Computed values

compound, symmetry, functional, result
K9Hg5TlTe5, P1, r²SCAN+rVV10, mean atomic volume 34.8 Å³/atom
C3Hf2N4Ti6, P4332, DFT (r2SCAN), shear elastic modulus 162 GPa; modulus of elasticity 394 GPa